We ran GFN1-xTB (tight binding) on monoclinic GaInAlP3 [#7] (superlattice, 2/2 stacking) and found that its bulk modulus is 71 GPa.
We ran PET-OMat-S+D3(BJ) (machine-learned potential) on rhombohedral MoSTe [#160] and found that its bulk modulus is 71 GPa.
We ran SevenNet-0+D3(BJ) (machine-learned potential) on MgCdHg2Te4 [Pm] (1 + 1 superlattice) and found that its bulk modulus is 39 GPa.
We ran EAM (force field) on tetragonal CuCo [#129] (superlattice, 2/2 stacking) and found that its bulk modulus is 136 GPa.